Computed values

## titanium monoaluminide (P-3m1, #164), vanadium-for-Ti substitution, 1 in 18
r2SCAN results
electronic DOS in a window of about ±0.4 eV centered on the Fermi energy: 0.758 states/eV per atom